Computed values

[HISS] diamond cubic Si in Fd-3m, Al on Si's site next to Ga on Si's site, net spin 0 μB at charge 0 and 1 μB at charge -1 (remark: from an extrapolated curve; such barriers missed their lab check, and real ones can be far lower): classical barrier for electron capture at charge state 0 (configuration-coordinate diagram) = 0.07 eV